{"compound": "clean monoclinic HfO₂(1̄11) surface", "system": "C atom (bonded to 2 O and C, and to O of the surface) of intact adsorbed EtCOOH, adsorbed at a surface density of 0.76 × 10¹⁴ per cm²", "method": "PBEsol ΔSCF on r²SCAN+rVV10 geometries", "remark": "its lab check passed, but had no case like this; at best metastable, as a reacted form is lower; a bond of the surface opens", "core-level C 1s binding energy (from the vacuum level of the adsorbate-free surface, calibrated to one measured line) [eV]": 294.21}
{"compound": "trimethylsilylated α-cristobalite SiO₂(101) (2.4 OSiMe3/nm², 2.4 OH/nm²)", "system": "C atom (in a molecule with no bond to the surface; bonded to 3 H and N; one of 6 alike) of intact adsorbed HfCp(NMe2)3, adsorbed at a surface density of 0.61 × 10¹⁴ per cm²", "method": "HSE06 ΔSCF on r²SCAN+rVV10 geometries", "remark": "its lab check passed, but had no case like this; one of several forms of this termination", "core-level C 1s binding energy (from the vacuum level of the adsorbate-free surface, calibrated to one measured line) [eV]": 290.03}
{"compound": "hydroxylated α-Al2O3(0001), with 15.3 bridging OH per nm²", "system": "C atom (in a molecule with no bond to the surface; bonded to 2 H and 2 C; one of 2 alike) of intact adsorbed BuOH, coverage 0.73 per nm²", "method": "PBEsol ΔSCF on r²SCAN+rVV10 geometries", "core-level C 1s binding energy (from the vacuum level of the adsorbate-free surface, calibrated to one measured line) [eV]": 289.57}